Computed values

1. Zr3HfO8 [P-4m2], -1% biaxial strain in the (001) plane: HSE06@PBE calculated E_g (direct) 6.263 eV
2. Zr3PtS8 [R-3m], -3% biaxial strain in the (11-20) plane, other dimensions held: PBE calculated E_g (direct) 0.486 eV